Simulation summary

Compound; Space group; Case; Theory; Remark; Result
RhAl; Pm-3m; vacancy-assisted W migration, Al-substitutional, in a pair with V_Al, rich limits at Δμi = 0 or zero vacancy formation energy, whichever is reached first, without other compounds; PBEsol on r2SCAN geometries; "the same calculation in r2SCAN missed its lab check; diffusion in real samples may be far faster"; "activation energy of diffusion with equilibrium vacancies (Rh-rich) 3.31 eV; activation energy of diffusion with equilibrium vacancies (Al-rich) 5.25 eV"
MgZn3Se4; P-43m; point defect Pt(i), atomically ordered alloy; DD-RSH-CAM; "a lower state may be missing; spin-orbit coupling matters here, and is left out; less sure for a partly filled d or f shell; this method missed its lab check"; "transition level above valence band (+2/+1) 0.80 eV; transition level below conduction band (+2/+1) 2.58 eV; transition level above valence band (+1/0) 1.11 eV; transition level below conduction band (+1/0) 2.27 eV"